DFT results

[HSE06] TaMoN [P4/nmm], La substitutional on Ta, 1 in 8: substitutional energy = 2.0 eV
[HSE06] AuIn2 [Fm-3m], As substituting for Au, 1 in 8 (remark: doubtful): substitutional energy = 1.0 eV
[r2SCAN+D3(BJ)] NiV₂Se₆ [C2/m], Ti substitutional on vanadium, 1 in 6: substitutional energy = -1.0 eV
[PET-OMat-S (machine-learned potential)] Ni₃Au₄ [I4/mmm], Pd substitutional on Au (13-fold site), 1 in 20: substitutional energy = -0.2 eV
[MS1] AgInGa₂ [P4/mmm], Au substitutional on Ag, 1 in 8 (remark: doubtful: it includes the strain energy of another functional's geometry): substitutional energy = -0.4 eV
[r2SCAN+D3(BJ)-ATM] MgZn₅S₅Se [P3m1], Te substitutional on Se, 1 in 4: substitutional energy = 1.0 eV
[SevenNet-0 (machine-learned potential)] Y₃Pd₄Ga₄ [C2/m], Pb substitutional on Ga, 1 in 12: substitutional energy = 0.8 eV
[PBEsol] Sr₂SeBr₂, S substitutional on Br in a sheet, 1 in 14: substitutional energy = 2.8 eV
[HSE06] Sr₂SnSe₄ [Ama2], P substitutional on Se (4-fold site), 1 in 16 (remark: doubtful: it includes the strain energy of another functional's geometry): substitutional energy = 2.6 eV
[PBEsol] CsBeCl3 [C2/m], Br substituting for Cl (3-fold site), 1 in 18: substitutional energy = 0.5 eV
[r2SCAN] WAl₅ [P6₃22], Li substitutional on W, 1 in 8 (remark: doubtful): substitutional energy = 1.7 eV
[PBEsol] silver thioarsenate [Pmn2₁], Na substitutional on Ag (site 2 of 2), 1 in 12: substitutional energy = -1.6 eV